Calculated properties

At the transition-state theory on ωB97M-V//r2SCAN+rVV10 level, the reaction [C2H2N3]* + MoO2Cl2 → Cl* + [C2H2N3]MoO2Cl at a full inhibitor layer of 1,2,4-triazole (bound by triazole + OH* → C2H2N3* + H2O; 3.4 per nm²) on a-SiO2 slab with 4.1 surface OH per nm² (1.45 nm² supercell, gas pressure 10 Pa) (remark: not checked against measurements; from a constrained structure, not a true saddle; one patch of a glass that a learned potential made; the slab has a lower form; with estimated vibrations) shows a log10 of the net rate per site in s⁻¹, ignoring competing reactions (250 °C) of -8.3, a log10 of the net rate per site in s⁻¹, ignoring competing reactions (400 °C) of -6.5 and a log10 of the net rate per site in s⁻¹, ignoring competing reactions (550 °C) of -5.3.